Computed values

compound; symmetry; method; result
tetragonal LaAgSi; I41md, No. 109; PBEsol; "volumetric mass density 6.63 g/cm^3; electronic DOS g(EF) 0.85 per eV per atom"
system CH2FCl; -; Quantum ESPRESSO (B86bPBE-XDM); "E_lat 33.7 kJ/mol; molar volume (VM) 40.6 cm³/mol; density (calc.) 1.69 g/cm^3"